Calculated properties

We ran DFT-r2SCAN on WNb (#146) and found that its volume is 17.2 Å³ per atom.
When Al3AsSb2 (#156) (2 GPa) is calculated with DFT-r2SCAN, the change in volume is -3.038 %.
When GaAl5P6 (P-4m2) is calculated with DFT-r2SCAN, the volume is 20.4 Å³ per atom.
We ran DFT-HSE06 on La2Ir3Ga (#166) (remark: doubtful: it includes the strain energy of another functional's geometry) and found that its energy of formation is -0.85 eV per atom.
We ran OFR2 on Be2Cd2SeS3 (#6) and found that its hole mass (harmonic mean over directions) is 0.520 m_e.
When Cs2AsNO6 (#25) is calculated with DFT-PBEsol (remark: doubtful: the cell and its end members may not have kept one structure), the energy of mixing from CsNO3 and CsAsO3 in the Pmmn structure is 22.67 meV/atom.
When Sr2IrZn (Cm) is calculated with DFT (LDA), the volume is 29.5 Å³ per atom.
When CaPd2As3P (#44) is calculated with DFT-HSE06, the energy of formation is -0.51 eV per atom.